DFT results

Q: What does r2SCAN give for SnTlSbO₆ (space group P312, trigonal)?
A: The elastic shear modulus is 59 GPa and the elastic modulus is 155 GPa.

Task: estimate the r2SCAN result for InCsO₂ (space group R3̄m, rhombohedral).
Answer: formation energy per atom -1.64 eV atom⁻¹